Compound	Symmetry	Case	Theory	Remark	Isotropic component of the ¹⁷⁷Hf hyperfine tensor [MHz]	Dipolar ¹⁷⁷Hf hyperfine coupling constant T (A∥ = a_iso + 2T) [MHz]
monoclinic HfO2	P21/c, no. 14	Y_Hf–Cu_i complex, charge +1, spin 1/2, about C1 symmetry, nucleus: Hf with 7 O at 2.05 to 2.23 Å and 1 Cu at 2.55 Å, 2.55 Å from the atom with the most spin	DD-PBE0 on HSE06 geometries	hardly checked against measurements for such a metal; the isotropic part lacks core polarization	-5.66	-0.30